formula & symmetry & theory & remark & formation energy [eV per atom] & experimental value \\
\hline
rhombohedral Tl$_2$FBr & R$\bar{3}$m, #166 & DFT (LDA) & doubtful: it includes the strain energy of another functional's geometry & -1.28 & - \\
Sr3P2 & P-3m1 & DFT-PBEsol & - & -1.06 & Sr3P2 (phase not stated): formation enthalpy = -152 kcal/mol (298 K) \\
tetragonal Nb$_2$Pd & I4/mcm, #140 & DFT-PBEsol & - & -0.09 & - \\
trigonal Os$_3$As$_2$ & P$\bar{3}$m1, #164 & rMS-RPBEl & - & 0.50 & - \\
CaRhNiSn2 & I-4m2 & SevenNet-l3i5 (machine-learned potential) & - & -0.49 & - \\
tetragonal Ti$_3$ReNi$_2$ & P4/mmm, #123 & DFT-PBEsol & - & -0.41 & - \\
tetragonal MgZn$_4$S$_3$Te$_2$ & I$\bar{4}$m2, #119 & DFT-PBEsol & - & -0.67 & - \\
orthorhombic ordered In$_{0.5}$Ga$_{0.5}$Te & Pmn2$_1$, #31 & DFT-PBEsol & - & -0.23 & - \\
monoclinic HfZrSn$_2$Se$_4$Te$_4$ & C2/m, #12 & DFT-r2SCAN & doubtful: it includes the strain energy of another functional's geometry & -0.72 & - \\
tetragonal TiNiGa & I4mm, #107 & DFT-r2SCAN & - & -0.44 & - \\
Ta2P & P-62m & DFT-PBEsol & - & -0.70 & - \\
cubic HfAuAl & F$\bar{4}$3m, #216 & MS2 & - & -0.53 & - \\
cubic Mn$_3$Ni & Pm$\bar{3}$m, #221 & RPA@PBEsol & doubtful: it includes the strain energy of another functional's geometry & 0.03 & - \\
hexagonal Ag$_{3}$Ru$_{3}$MoTa & P$\bar{6}$m2 & DFT-HSE06 & doubtful: it includes the strain energy of another functional's geometry & 0.36 & - \\
monoclinic SrGe$_5$Te$_6$ & C2/m, #12 & rev-vdW-DF2 & doubtful: it includes the strain energy of another functional's geometry & -0.35 & - \\
rhombohedral Cd$_5$SSe$_2$Te$_2$ & R3m, #160 & PET-OMAD-S (machine-learned potential) & - & -0.38 & - \\
SrPtAs & I41md & OFR2 & doubtful: it includes the strain energy of another functional's geometry & -1.08 & - \\
wurtzite gallium(III) antimonide & P6$_3$mc, #186 & PET-OMat-S (machine-learned potential) & - & -0.14 & GaSb (ZnS type, F-43m): formation enthalpy = -41.7 kJ/mol (298 K) \\
rhombohedral SrAgIn$_2$ & R3m, #160 & DFT-PBEsol & - & -0.31 & - \\
rhombohedral SrNi$_2$Al & R$\bar{3}$m, #166 & r²SCAN+rVV10 & - & -0.30 & - \\
tetragonal Y$_2$CdCu$_3$ & P4mm, #99 & LAK & doubtful: it includes the strain energy of another functional's geometry & -0.12 & - \\
monoclinic ordered SiS$_{0.5}$Se$_{1.5}$ & Cm, #8 & PET-OMAD-S+D3(BJ) (machine-learned potential) & doubtful: it relaxed to a cell whose proportions differ from the given one's by over 8% & -0.45 & - \\
cubic K$_2$SBr$_6$ & Fm$\bar{3}$m, #225 & DFT-HSE06 & - & -0.84 & - \\
MgHf3N4 & Pm-3m & DFT-r2SCAN & - & -1.83 & - \\
tetragonal SrRu$_2$Si$_2$ & I4/mmm, #139 & TPSS & - & -0.62 & - \\
hexagonal Ta$_4$Mo$_3$ & P6/mmm, #191 & DFT-HSE06 & - & -0.04 & - \\
tetragonal LaY$_2$HfO & P4/mmm, #123 & DFT-HSE06 & doubtful: it includes the strain energy of another functional's geometry & -1.04 & - \\
Sn2HfSiO6 & R3 & DFT-HSE06 & doubtful: it includes the strain energy of another functional's geometry & -2.31 & - \\
trigonal ordered CdSe$_{0.625}$Te$_{0.375}$ & P3m1, #156 & r²SCAN+D3(BJ) & doubtful: it includes the strain energy of another functional's geometry & -0.63 & - \\
orthorhombic Sc$_4$As$_3$Se & Cmmm, #65 & DFT-HSE06 & - & -1.70 & - \\
orthorhombic K$_2$CdTe$_2$ & Ibam, #72 & r²SCAN+SOC & - & -1.04 & - \\
hexagonal Ca$_3$Zn & P$\bar{6}$m2, #187 & BEEF-vdW & - & -0.05 & - \\